Crystal & Space group & Method & Remark & Result \\
\hline
Au$_5$Ag & No. 10 & HSE03 & - & calculated band gap 0.00 eV \\
BiCu$_2$Sn$_4$ & No. 166 & r²SCAN & - & crystal density 8.010 g/cm^3; average nearest-neighbour interatomic distance 2.790 Å; a 4.417 Å; unit-cell edge length c 29.86 Å; ⟨d⟩ from the Bi site to its 8 NNs 3.196 Å \\
SrMnF$_6$ & No. 166 & GGA-PBEsol & doubtful & direction-averaged hole mass m$_h$ (harmonic mean) 5.119 m₀ \\
Mo$_2$CuAl & No. 123 & HSE03 & - & wavenumber of the lowest-lying optical phonon at the Brillouin zone centre (negative if imaginary) 142.6 cm-1 \\